Computed values

Crystal	Space group	Case	Functional	DOS near E_F (about ±0.2 eV) [states/eV per atom]	Energy relative to the unstrained structure [meV per atom]	Mean in-plane stress σ_∥ (positive = tensile) [GPa]
TiPt2Se3Te3	P31m, #157	(0001) biaxial strain, ε = +1.2%	rev-vdW-DF2	0.210	1.993	1.109